[DFT-HSE06] Al₂GaIn₃N₃AsP₂ [#1] (remark: doubtful: it includes the strain energy of another functional's geometry): ΔH_mix relative to Ga₄Al₂N₃AsP₂ (R3) and In₄Al₂N₃AsP₂ (R3) = -25.32 meV/atom